First-principles data

## 2H-AlN, yttrium–zirconium complex (Y_Al–Zr_Al), charge 0, spin 1/2, about Cs symmetry, nucleus: Al with 4 N at 1.86 to 1.90 Å, 3.21 Å from the atom with the most spin, mean of 2 alike
DD-PBE0 on HSE06 geometries results
remark: the isotropic part lacks core polarization
isotropic ²⁷Al hyperfine coupling a: 15.6 MHz
axial ²⁷Al hyperfine coupling b (A∥ = a + 2b): 1.20 MHz

## α-Al2O3 [R-3c, No. 167], germanium–lanthanum complex (Ge_Al–La_Al), charge 0, spin 1/2, about C1 symmetry, nucleus: Al with 6 O at 1.80 to 2.01 Å, 3.03 Å from the atom with the most spin
DD-PBE0 on HSE06 geometries results
remark: this charge is never the stable one; the isotropic part lacks core polarization
isotropic ²⁷Al hyperfine coupling a: -4.23 MHz
axial ²⁷Al hyperfine coupling b (A∥ = a + 2b): 0.48 MHz